Calculated properties

We ran ωB97M-V without VV10//ωB97X-D3(BJ) on gaseous AlCl2(NMe2) (name: dichloro(dimethylamido)aluminium) (remark: not checked against measurements) and found that its mean static electronic polarizability is 12.6 Å³.
We ran r2SCAN ΔSCF on r2SCAN+rVV10 geometries on an N atom (bonded to 2 C and Zr, and to Mg of the surface; one of 3 alike) of intact adsorbed ZrCp(NMe2)3 on clean MgO(100) (at a coverage of 0.71/nm²) (remark: its lab check passed, but had no case like this; a bond of the surface opens) and found that its core-level N 1s binding energy (from the vacuum level of the adsorbate-free surface, calibrated to one measured line) is 402.33 eV.
We ran transition-state theory on optB88-vdW//r2SCAN+rVV10 on MoO2Cl2 adsorbed on a full inhibitor layer of (dimethylamino)trimethylsilane (bound by SiMe3(NMe2) + H* → SiC3H9* + C2H7N; 3.4 per nm²), less one molecule per cell, on non-crystalline TiO2 with 4.1 surface OH groups per square nanometer (surface cell area 1.46 nm²) (remark: not checked against measurements; one patch of a glass that a learned potential made; with estimated vibrations) and found that its Arrhenius activation energy of molecular desorption (400 °C) is 0.83 eV, its log10 of the rate constant of molecular desorption in s⁻¹ (250 °C) is 10.6 and its log10 of the rate constant of molecular desorption in s⁻¹ (400 °C) is 12.4.
When the gas-phase dissociation Si(vinyl)F → SiF + C2H3 is calculated with B2GP-PLYP-D3(BJ)//ωB97X-D3(BJ) (remark: not checked against measurements), the bond dissociation energy at 0 K is 3.64 eV.